[r2SCAN+SOC] monoclinic GaY6Te5 (C2/m), neutral vacancy on the yttrium sublattice (V_Y) (site 1 of 2), 36-atom supercell: density of states within about 0.4 eV of the Fermi energy = 0.362 states/eV per atom
[PET-OMAD-S+D3(BJ) (machine-learned potential)] monoclinic Mg3Se2S (Pm): arithmetic mean of the Voigt and Reuss shear moduli = 11.95 GPa, modulus of elasticity (Hill average) = 33.28 GPa, Γ-point frequency of the computational cell's topmost phonon branch = 353.3 1/cm, mixing enthalpy with respect to R3m MgSe and R3m MgS = 4.746 meV atom⁻¹, Poisson's ratio νH in the Hill approximation = 0.392, longitudinal acoustic velocity (polycrystalline average) = 4.720 km/s
[mBEEF] cubic NiIrY2(110) slab (Fm-3m), 11.9-Å-thick slab: WF = 3.42 eV
[rVV10] Ga2SnI6 (R3), sheet, 2 layers (remark: doubtful): average electron effective mass = 0.32 m_0
[DFT-r2SCAN] Y6BS5 (C2/m): lattice constant a = 6.768 Å, lattice constant b = 11.71 Å, c lattice constant = 6.765 Å
[DFT-HSE06] B19 IrW(110) slab, 8.2-Å-thick slab (remark: doubtful: it includes the strain energy of another functional's geometry): surface energy γ = 3.66 J m⁻²
[HSEsol+SOC] monoclinic WTi2CaO8(100) slab (C2/m), 10.5-Å-thick slab: calculated bandgap = 3.17 eV
[r2SCAN+D3(BJ)] Ni3GeTe2 (P63/mmc), sheet, 1 layer: WF = 4.40 eV
[DFT-r2SCAN] tetragonal K2RbH2F (I4/mmm): formation energy from the elements = -1.15 eV/atom
[r2SCAN+D4] orthorhombic ordered Na0.8Li0.2I(100) slab (Immm), 6.7-Å-thick slab: conduction band minimum below the vacuum level = 1.98 eV
[DFT-r2SCAN] orthorhombic MoWGe2Si2 (Amm2): density of states within about 0.4 eV of the Fermi energy = 0.145 states/eV per atom
[HSE12] tetragonal Al2NiRu2(110) slab (I4mm), 4.2-Å-thick slab (remark: doubtful: it includes the strain energy of another functional's geometry): surface energy γ = 2.15 J m⁻²